rock-salt AgBr by LDA -> E$_{f}$ -0.51 eV per atom; vs experimental value: formation enthalpy = -100 kJ/mol (NaCl type)
Ti$_{2}$Fe$_{4}$SiGe in P4/mmm, 1 + 1 superlattice by r²SCAN -> E$_{f}$ -0.42 eV per atom
RuIrNi4Al2C in P4mm, 1 + 1 superlattice by r²SCAN -> E$_{f}$ -0.34 eV per atom
Ru2BiSb in Pmc21, 1 + 1 superlattice by r²SCAN -> E$_{f}$ 0.10 eV per atom
BiAgSrS$_{3}$ in P2$_{1}$/m by r²SCAN -> E$_{f}$ -1.00 eV per atom
AlB$_{2}$ in P6/mmm by PET-OMAD-S (machine-learned potential) -> E$_{f}$ -0.04 eV per atom; vs experimental value: formation enthalpy = -67 kJ/mol (hexagonal)
Hf4Ir3Rh3 in Cmme, 2 + 2 superlattice by TM (remark: doubtful: it includes the strain energy of another functional's geometry) -> E$_{f}$ -0.72 eV per atom
ScSe in P6$_{3}$/mmc by PET-MAD-S 1.6 (machine-learned potential) -> E$_{f}$ -1.84 eV per atom
Mo2RuPtSi2 in Pmc21, 1 + 1 superlattice by SOGGA (remark: doubtful: it includes the strain energy of another functional's geometry) -> E$_{f}$ -0.55 eV per atom
TiZrSe$_{2}$H$_{2}$Br$_{2}$ in R3m, 1 + 1 superlattice by PET-OMAD-S+D3(BJ) (machine-learned potential) -> E$_{f}$ -1.17 eV per atom
HgCN$_{2}$ in R$\bar{3}$m by HSE06 -> E$_{f}$ 0.55 eV per atom; vs experimental value: HgCN2 (phase not stated): formation enthalpy = 276 kJ/mol (298 K)
B19 PdTi in Pmma by PBEsol -> E$_{f}$ -0.57 eV per atom
NbHfCS in P$\bar{6}$m2 by mBEEF -> E$_{f}$ -1.13 eV per atom
W$_{2}$NbTiC$_{3}$ in P2/m, 2 + 2 superlattice by r²SCAN -> E$_{f}$ -0.51 eV per atom
CrB-type VB in Cmcm by r²SCAN -> E$_{f}$ -0.91 eV per atom; vs experimental value: formation enthalpy = -0.71768 eV/atom (298 K)
MoTaC$_{2}$ in P$\bar{6}$m2, 1 + 1 superlattice by rSCAN -> E$_{f}$ -0.27 eV per atom